Computed values

Crystal & Case & Functional & Remark & Result \\
\hline
neutral Ca atom interacting with a neutral V atom in vacuum & vs. E_cm, classical scattering on the repulsive part of V(r), lowest state found & scalar-relativistic LDA & not checked against measurements & momentum-transfer cross section (at 100 eV) 3.17 Å²; momentum-transfer cross section (at 300 eV) 1.86 Å²; momentum-transfer cross section (at 1000 eV) 0.960 Å²; momentum-transfer cross section (at 3000 eV) 0.448 Å² \\
neutral Be atom interacting with a neutral Au atom in vacuum & vs. E_cm, classical scattering on the repulsive part of V(r), lowest state found & scalar-relativistic MP2 & not checked against measurements & momentum-transfer cross section (at 100 eV) 2.52 Å²; momentum-transfer cross section (at 300 eV) 1.43 Å²; momentum-transfer cross section (at 1000 eV) 0.659 Å²; momentum-transfer cross section (at 3000 eV) 0.291 Å² \\
neutral K atom interacting with a neutral Zn atom in vacuum & vs. E_cm, classical scattering on the repulsive part of V(r), lowest state found & scalar-relativistic LDA & not checked against measurements & momentum-transfer cross section (at 100 eV) 3.41 Å²; momentum-transfer cross section (at 300 eV) 1.96 Å²; momentum-transfer cross section (at 1000 eV) 1.02 Å²; momentum-transfer cross section (at 3000 eV) 0.503 Å² \\
neutral S atom interacting with a neutral Ba atom in vacuum & vs. E_cm, classical scattering on the repulsive part of V(r), lowest state found & scalar-relativistic CCSD(T) & not checked against measurements & momentum-transfer cross section (at 100 eV) 4.82 Å²; momentum-transfer cross section (at 300 eV) 2.85 Å²; momentum-transfer cross section (at 1000 eV) 1.38 Å² \\
an isolated pair of neutral Si and Mo atoms & lowest electronic state found, classical scattering by the repulsive part of the potential, by centre-of-mass energy & scalar-relativistic ωB97M-V & not checked against measurements & momentum-transfer cross section (at 100 eV) 3.75 Å²; momentum-transfer cross section (at 300 eV) 2.25 Å²; momentum-transfer cross section (at 1000 eV) 1.10 Å²; momentum-transfer cross section (at 3000 eV) 0.525 Å² \\
an isolated pair of neutral N and Sr atoms & lowest electronic state found, classical scattering by the repulsive part of the potential, by centre-of-mass energy & scalar-relativistic CCSD(T) & not checked against measurements; less sure, as one determinant describes the pair poorly & momentum-transfer cross section (at 100 eV) 2.59 Å²; momentum-transfer cross section (at 300 eV) 1.53 Å²; momentum-transfer cross section (at 1000 eV) 0.715 Å²; momentum-transfer cross section (at 3000 eV) 0.313 Å² \\
neutral N atom interacting with a neutral Ar atom in vacuum & vs. E_cm, classical scattering on the repulsive part of V(r), lowest state found & scalar-relativistic Hartree-Fock & not checked against measurements & momentum-transfer cross section (at 100 eV) 2.09 Å²; momentum-transfer cross section (at 300 eV) 1.18 Å²; momentum-transfer cross section (at 1000 eV) 0.486 Å²; momentum-transfer cross section (at 3000 eV) 0.190 Å² \\
neutral As atom interacting with a neutral Tc atom in vacuum & vs. E_cm, classical scattering on the repulsive part of V(r), lowest state found & scalar-relativistic PBE0 & not checked against measurements & momentum-transfer cross section (at 100 eV) 4.43 Å²; momentum-transfer cross section (at 300 eV) 2.80 Å²; momentum-transfer cross section (at 1000 eV) 1.51 Å²; momentum-transfer cross section (at 3000 eV) 0.809 Å² \\